Simulation summary

Compound & Space group & Method & Result \\
\hline
K$_2$O$_6$ReSc & R-3m & r2SCAN & density 4.80 g/cm³; energy above competing phases 98 meV/atom; cohesive energy 5.41 eV/atom \\
AuGeSr & P6$_3$/mmc & r2SCAN & energy of formation -0.74 eV per atom \\